Calculated properties

r2SCAN+rVV10 predicts that one CO molecule in densified amorphous SiO2 (remark: not checked against measurements; the glass is a bond-switching model) has an overall permeation barrier along the optimal minimum-energy path (MEP) through the glass, referenced to the isolated gas species (5-cell median) of 1.84 eV, a median ZPE-corrected permeation barrier over 5 cells, from the free gas to the highest point of the easiest path through the amorphous network of 1.91 eV, a migration barrier from the lowest-energy site to the highest saddle point on the most favorable path through the glass, median across 5 simulation cells of 1.93 eV and an E_diff incl. ZPE (top of easiest path through the glass vs. lowest site, median of 5 cells) of 1.96 eV.